According to r2SCAN+rVV10, rhombohedral YSrTe$_{2}$ [#166] has a permittivity at 633 nm (ε1) of 2.2 and a permittivity at 633 nm (ε2) of 1.8.
At the r2SCAN level, tetragonal Al$_{2}$Ni$_{2}$Y [#139] shows a permittivity at 633 nm (ε1) of -8.3 and a permittivity at 633 nm (ε2) of 15.
According to r2SCAN, hexagonal Sn$_{2}$In$_{2}$SrBa [#194] has a permittivity at 633 nm (ε1) of 11 and a permittivity at 633 nm (ε2) of 26.
According to r2SCAN, tetragonal Ga$_{4}$V$_{2}$Er [#139] has a permittivity at 633 nm (ε1) of 14 and a permittivity at 633 nm (ε2) of 24.